We ran harmonic transition-state theory on rev-vdW-DF2 on hydrogen transfer from adsorbed Ta(CH$_3$)$_2$(NH$_2$)Cl$_2$ to the N-terminated ε-TaN(10$\bar{1}$1) surface to form adsorbed Ta(CH$_3$)$_2$(NH)Cl$_2$ (remark: this method missed its lab check on barriers; a reactant or product has no intact minimum) and found that its log10(k$_f$/s⁻¹) at 200 °C is 3.9, its log10(k$_f$/s⁻¹) at 300 °C is 5.7 and its log10(k$_f$/s⁻¹) at 400 °C is 7.0.
We ran GGA-PBEsol on perovskite-phase SrSnO$_3$ (pseudomorphic (111) layer, equibiaxial strain -2%, crystal symmetry P21/c, pseudocubic axis convention a ≤ b ≤ c) (remark: not checked against measurements) and found that its a-axis lattice constant is 4.004 Å, its b is 4.018 Å, its length of lattice vector c is 4.018 Å, its V per formula unit is 64.58 Å³, its mean octahedron–anion–octahedron bond angle is 155.4 deg and its largest deviation of α, β or γ from 90° is 1.5 deg.
When the B$_{C}$–C$_{i}$ pair in 4H-silicon carbide (4H polytype, quasi-cubic carbon site, 0 charge state, spin-1/2, approximately Cs symmetry) is calculated with r²SCAN on HSE06 geometries (remark: this charge is never the stable one), the total spin population on the B atoms is 0.07 electrons, the total spin population on the C atoms is 0.65 electrons and the total spin population on the Si atoms is 0.28 electrons.
When substitutional Pb solute on the Re site at the (0001) deformation fault (I2) in rhenium (P6$_3$/mmc) is calculated with r²SCAN, the QTAIM charge of Pb in the site adjacent to the fault plane is 0.12 e, the shortest interatomic distance from Pb at the site adjacent to the fault plane (closest site) is 2.872 Å, the Bader charge on Pb in the bulk-like region far from the fault is 0.04 e, the shortest bond length of Pb in the bulk-like region away from the fault is 2.828 Å and the relaxation volume Ω$_{rel}$ in the bulk-like region distant from the fault is 6.5 Å³.
When the reaction Zr(NMe2)4 → Zr(NMe2)3* + NMe2* (Zr(NMe2)4 = tetrakis(dimethylamido)zirconium) at a full inhibitor layer of (dimethylamino)trimethylsilane (bound by SiMe3(NMe2) + H* → SiC3H9* + C2H7N; 3.0 per nm²) on hydroxylated monoclinic ZrO2(-111), with 4.5 bridging OH per nm² (1.33 nm² cell, gas at 10 Pa) is calculated with transition-state theory on HSE06-D3(BJ)//r²SCAN+rVV10 (remark: not checked against measurements; a higher saddle may lie on the way; from a constrained structure, not a true saddle; with estimated vibrations), the activation energy of the reaction from the adsorbed state, from the local Arrhenius slope at 250 °C is 3.47 eV, the log10 of the rate constant from the adsorbed state in s⁻¹ at 250 °C is -26.6 and the log10 γ (γ = reaction probability per collision) at 250 °C is -39.0.
When the etch step (*Si)2Si(OH)2 + H2O(g) + NH3(g) → (*Si)Si(OH)3 + *SiH + NH3(g) (H2O breaking the Si-Si back bond, with NH3 as the proton's relay; once the site has reacted with 1 H2O) on Si(111) whose top-layer Si atoms each carry one H (lateral cell area of 1.15 nm²) is calculated with HSE06-D3(BJ)//r²SCAN+rVV10 with a ωB97M-V cluster correction (remark: r2SCAN+rVV10 missed its lab check on barriers; a higher saddle may lie on the way), the ΔE‡ relative to the adsorbed state is 1.20 eV, the energy of the TS referenced to the separated reactants is 0.29 eV and the barrier for the reverse step, starting from the adsorbed products is 1.68 eV.
We ran LAK + Boltzmann transport with a constant mean free path on yttrium rhenium boride (Y$_3$ReB$_7$) (Cmcm) (crystal structure from r2SCAN, cell edges a, c, b in order of increasing length) (remark: the same calculation in r2SCAN missed its lab check; the mean Hall coefficient's sign depends on the scattering that is assumed) and found that its ordinary R$_H$ at 295 K (H ∥ a, low-field limit, negative if electron-like) is -4.98 ×10⁻¹⁰ m³/C, its weak-field ordinary Hall coefficient at 295 K with the magnetic field along the b axis is 6.35 ×10⁻¹⁰ m³/C, its 295 K low-field ordinary Hall coefficient (B along c, electrons negative, holes positive) is 7.99 ×10⁻¹⁰ m³/C and its directionally averaged low-field Hall coefficient R$_0$ at T = 295 K is 3.12 ×10⁻¹⁰ m³/C.
When the (011) surface of HfSi (Pnma) (outer planes as cut: Hf2/Si2/Si2/Hf2 at depths of 0.0/0.8/1.5/2.3 Å, axes: 6.9 × 3.8 × 5.2 Å) is calculated with optB88-vdW//rev-vdW-DF2 (remark: not checked against measurements), the WF is 3.61 eV.
When Ag_Si at the (112)[1$\bar{1}$0] symmetric tilt grain boundary in C11b MoSi$_2$ (0.82 nm² per solute atom) is calculated with r²SCAN (remark: not checked against measurements; a lower, rearranged form isn't counted), the Δ(2γ_int) per solute atom in the Rice-Wang model, solute at its most stable site on either fracture surface (negative = embrittling) is -0.99 eV, the areal change in separation energy caused by the solute, for the most favorable site on either fracture surface is -0.19 J/m2 and the solute segregation energy to the free surface of MoSi$_2$, substitutional bulk reference, most favourable site on either fracture surface (negative favours segregation) is -1.90 eV.
We ran r²SCAN-D4/SMD//B3LYP-D4 on Si–O bond cleavage in SiH$_2$(OSiH$_3$)–OSiH$_3$ (hydrogen silsesquioxane cluster model) by HF with H$_3$O⁺ in aqueous solution (1 M pre-complexed etchant, +3 explicit H2O, associative route) (remark: this method missed its lab check) and found that its overall free-energy barrier ΔG‡ (25 °C, largest climb from the reactants or any earlier minimum) is 62.9 kJ/mol and its log10 of the pseudo-first-order Eyring rate constant per bond in s⁻¹ at 25 °C and 1 mol/L preassociated etchant is 1.8.
We ran r²SCAN on a Ga atom (bonded to 4 O at 1.83 to 1.88 Å) in low-density a-InGaZnO$_4$ (ρ = 5.24 g/cm³) (pristine structure from quench run 8) (remark: such values missed their lab check; a learned potential made the glass) and found that its C_Q(⁷¹Ga) is 12.7 MHz and its electric field gradient asymmetry parameter is 0.28.
When polar orthorhombic (Pca21) Hf0.5Zr0.5O2 with Lu on 6.25% of the cation sites and compensating vacancies on 1.56% of the O sites (stress-free, one quasi-random Hf15Zr15Lu2O63 cell) is calculated with HSE (remark: not checked against measurements), the a-axis lattice constant is 5.263 Å, the lattice parameter b is 5.058 Å and the unit-cell dimension along the c axis is 5.095 Å.
We ran r²SCAN ΔSCF on r²SCAN+rVV10 geometries on a Cl atom (in C3H7Cl2Si; bonded to Si; one of 2 alike) of reacted Si(nPr)Cl3 (split into C3H7Cl2Si (on O) and Cl (on Hf)) on HfO$_2$ (amorphous, 6.7 surface OH per nm²) (adsorption density 0.84 nm⁻²) (remark: not checked against measurements; one small patch, and a learned potential made the glass; other products may be lower) and found that its core-level Cl 2p3/2 binding-energy shift (relative to Cl bonded to Si in gaseous Si(nPr)Cl3) is -1.55 eV, its initial-state part of the Cl 2p3/2 shift (relative to Cl bonded to Si in gaseous Si(nPr)Cl3) is -0.68 eV and its final-state (screening) part of the Cl 2p3/2 shift (relative to Cl bonded to Si in gaseous Si(nPr)Cl3) is -0.87 eV.
When wurtzite Al$_{0.83}$Sc$_{0.17}$N with 2.08% La on the cation sublattice (fully relaxed, one Al$_{39}$Sc$_8$LaN$_{48}$ SQS, uniform switching through the layered hexagonal (P6_3/mmc) structure) is calculated with DFT-LDA (remark: the same calculation in r2SCAN+rVV10 missed its lab check; real films switch at far lower fields), the forward intrinsic coercive field (maximum-slope estimate from the switching path) is 17.9 MV/cm and the theoretical intrinsic coercivity from the steepest slope of the polarization-reversal path, backward is 18.2 MV/cm.
When the H$_{i}$–H$_{i}$ pair in alpha-aluminum oxide (charge +2, atom: Al with 6 O at 1.81 to 2.21 Å, 4.0 Å from the defect) is calculated with PBEsol ΔSCF on r²SCAN geometries (remark: such values missed their lab check, which had only other elements), the Al 2p binding energy shift with respect to the pristine bulk is 0.81 eV.
We ran RPBE + Boltzmann transport with electron-phonon scattering on Li2PtGa (F-43m) (remark: the same calculation in r2SCAN missed its lab check on Hall coefficients for a constant mean free path) and found that its normal Hall coefficient at 295 K (low field, negative for n-type conduction) is 0.798 ×10⁻¹⁰ m³/C and its μ$_{Hall}$ (T = 295 K, e-ph scattering only) is 8.2 cm²/(V s).